intermetallic Rh3Ir (Pm-3m), +3% uniaxial strain along [001], other dimensions held by HSE06 => computed E_gap 0.0 eV
Zr4HfS3Se7 (P3m1), +3% uniaxial strain along [11-20] by PBEsol0 => computed lowest direct band-gap energy E_dir 2.039 eV
intermetallic Ni2In3 (P-3m1), +1.6% uniaxial strain along [11-20] by r2SCAN => lowest ω_opt(Γ) (< 0 if imaginary) 108.3 1/cm
indium gallium aluminum antimonide (InGa2Al3Sb6) (Pmm2) by PBEsol => formation energy from the elements -0.1 eV per atom
cerium palladium phosphide (CePdP) (P63/mmc) by PBEsol => lowest ω_opt(Γ) (< 0 if imaginary) 50.57 1/cm
thallium aluminum phosphide (TlAl3P4) (P3m1) by LDA => B_0 80 GPa
CdZrSeO6 (P312), on the lattice of CdTiSeO6 by evGW0@r2SCAN => computed lowest direct band-gap energy E_dir 4.357 eV
intermetallic IrRu3 (P63/mmc) by LDA (remark: doubtful: it includes the strain energy of another functional's geometry) => formation energy from the elements 0.0 eV per atom
intermetallic InAuCu2Sn8 (I4/mmm) by HSE06 (remark: without LO-TO splitting) => highest optical phonon frequency at Γ 148 1/cm
Co4LuYCa2Ge4 (C2/m) by HSE06 => V/N 18 Å³ per atom
silver mercury lead telluride (Ag2HgPbTe4) (I-42m) by PET-OMat-S (machine-learned potential) (remark: without LO-TO splitting) => highest optical phonon frequency at Γ 132 1/cm
Na2InSbI5Br (P1) by r2SCAN => V/N 40 Å³ per atom